Computed values

## Sc3AlN4 (I4/mmm), -0.5% biaxial strain in the (001) plane
DFT-PBEsol results
calculated E_g (direct): 0.262 eV

## B1 SrS, +3.6% uniaxial strain along [111], other dimensions held
GW (G₀W₀@PBE) results
calculated E_g (direct): 4.425 eV
lab value: unstrained SrS (NaCl type, Fm-3m): smallest direct gap = 4.83 eV (single crystal, 2 K, direct gap at X point)

## trigonal GaSrSiH (P3m1)
DFT-r2SCAN results
calculated E_g (direct): 1.512 eV

## B3 BeSe
PBEsol+D3+SOC results
calculated E_g (direct): 4.165 eV
lab value: smallest direct gap = 5.5 eV (zincblende, direct gap at zone centre)